Q: What does DFT-PBEsol give for SiC (Cm) (+1.6% uniaxial strain along [010], other dimensions held)?
A: The average nearest-neighbor distance is 1.728 Å, the d_min(Si–first shell) is 1.843 Å and the distance from silicon to the furthest atom in its first coordination sphere is 1.949 Å.

Task: estimate the DFT-r2SCAN result for NbTaN₂ (Pmma) (+1% uniaxial strain along [010], other dimensions held).
Answer: average nearest-neighbor distance 2.212 Å, d_min(Ta–first shell) 2.207 Å and distance from tantalum to the furthest atom in its first coordination sphere 2.224 Å

Task: estimate the DFT-PBEsol result for LaSe (Fm3̄m) (on the lattice of LaS).
Answer: average nearest-neighbor distance 2.904 Å and mean distance d_avg of the 6 nearest atoms from the Se site 2.904 Å

Q: What does DFT-PBEsol give for Au₂S (Pn3̄m) (at 3 GPa) (remark: doubtful)?
A: The average nearest-neighbor distance is 2.258 Å, the d_min(Au–first shell) is 2.258 Å and the distance from gold to the furthest atom in its first coordination sphere is 2.258 Å.

Q: What does DFT-PBE give for a nanosheet of BiSnSbTe₄ (+2% uniaxial strain in its plane, at right angles to a shortest lattice vector)?
A: The average nearest-neighbor distance is 3.107 Å, the thickness between the outermost atoms is 11.14 Å, the d_min(Sb–first shell) is 3.027 Å, the distance from antimony to the furthest atom in its first coordination sphere is 3.233 Å and the resulting in-plane strain in the transverse direction is -0.446 %.

Q: What does DFT-PBEsol give for Ti₄AlC₂Sn (P6̄m2) (+4.5% shear strain between [11-20] and [0001])?
A: The average nearest-neighbor distance is 2.278 Å, the d_min(Sn–first shell) is 2.869 Å and the distance from tin to the furthest atom in its first coordination sphere is 3.091 Å.

Task: estimate the DFT-PBE result for GeO₂ (Cc) (+1.5% biaxial strain in the (001) plane, other dimensions held).
Answer: average nearest-neighbor distance 1.762 Å, d_min(Ge–first shell) 1.757 Å and distance from germanium to the furthest atom in its first coordination sphere 1.775 Å

Q: What does DFT-r2SCAN give for Sr3As4 (Fdd2) (on the lattice of Sr3P4)?
A: The average nearest-neighbor distance is 2.719 Å and the mean distance between the As site and its first-shell neighbors is 2.469 Å.

Task: estimate the DFT-PBE result for Fe₂CaAs₂ (I4/mmm) (on the lattice of BaFe2As2).
Answer: average nearest-neighbor distance 2.637 Å and mean distance d_avg of the 22 nearest atoms from the Ca site 3.693 Å

Q: What does DFT-PBE give for a nanosheet of PbHfSe₂Te₂ (on the lattice of HfSnSe2Te2)?
A: The average nearest-neighbor distance is 2.762 Å, the thickness between the outermost atoms is 3.681 Å and the mean distance d_avg of the 6 nearest atoms from the Pb site is 3.068 Å.

Task: estimate the DFT-PBEsol result for Sn2GeSiO8 (P2/m) (+4.5% biaxial strain in the (001) plane, other dimensions held).
Answer: average nearest-neighbor distance 1.941 Å, d_min(O–first shell) 1.796 Å and distance from oxygen to the furthest atom in its first coordination sphere 2.322 Å

Task: estimate the DFT-PBEsol result for B3 AlP (+1% biaxial strain in the (110) plane, other dimensions held).
Answer: average nearest-neighbor distance 2.382 Å, d_min(P–first shell) 2.382 Å and distance from phosphorus to the furthest atom in its first coordination sphere 2.388 Å